Computed values

| crystal | symmetry | case | theory | film's refractive index n at 365 nm | film's extinction coefficient k at 365 nm |
|---|---|---|---|---|---|
| Re<sub>3</sub>CoOs | Amm2, orthorhombic | gap: HSE06, wavelength: 365, period: 100, width: 30, height: 150 | r2SCAN, with independent particles | 3.83 | 3.71 |